DFT results

Zr2GaN (R-3m) / DFT (PBEsol) / K0: 153 GPa
K2WO4 (I-42m) / MACE-MPA-0 (machine-learned potential) / K0: 21 GPa
Ti6MoWCo4 (I4/mmm) / DFT (PBEsol) / K0: 191 GPa
In3Ga3AlAs7 (R3m) / DFT (PBEsol) / K0: 62 GPa
NaMg2GaO4 (I-42m) / DFT (PBEsol) / K0: 95 GPa
Ca2Rh (Fm-3m) / r2SCAN meta-GGA / K0: 43 GPa
LaTiPt2Ga (I-4m2) / DFT (PBEsol) / K0: 134 GPa
Cu2FeSiS4 (I-42m) / DFT (PBEsol) (remark: not the ground state) / K0: 93 GPa
B1 YSb / PET-OMAD-S (machine-learned potential) / K0: 68 GPa; vs observed: bulk modulus 58 GPa
CaAg3Zn2 (P6/mmm) / DFT (PBEsol) / K0: 82 GPa
LaSc2Al3N6 (P3m1) / DFT (PBEsol) / K0: 201 GPa
SrCaIn4O8 (F-43m) / MACE-MPA-0 (machine-learned potential) / K0: 112 GPa
YZrO2 (P4/mmm) / MACE-MPA-0 (machine-learned potential) / K0: 179 GPa
Co2Sn2Ge (P-3m1) / SevenNet-0 (machine-learned potential) (remark: doubtful: it relaxed to a cell whose proportions differ from the given one's by over 8%) / K0: 106 GPa
NaScCu2Cl6 (R-3) / HSEsol+SOC / K0: 25 GPa
Sr3CaRh6Mg2 (R3m) / PET-OMat-S (machine-learned potential) / K0: 78 GPa
Mg4ScAg3 (Im-3m) / SevenNet-l3i5 (machine-learned potential) / K0: 59 GPa
InGeO3 (P-31m) / PET-MAD-S 1.6+D3(BJ) (machine-learned potential) / K0: 109 GPa
Ba2PtCu (R3m) / DFT (PBEsol) / K0: 20 GPa
Ba2CaPbTe4 (P2/m) / DFT (PBEsol) / K0: 37 GPa
Ti3Pt2Al (P4/mmm) / HSE06 hybrid DFT / K0: 175 GPa
Cu (R-3m) / DFT (PBEsol) / K0: 166 GPa; vs observed: Cu (fcc, Fm-3m): bulk modulus 137 GPa (298 K)
Ir4P4Te3S (R3) / PET-OMat-S (machine-learned potential) / K0: 162 GPa
HfSc2Cu3Al6 (C2/m) / PET-MAD-S 1.6 (machine-learned potential) / K0: 95 GPa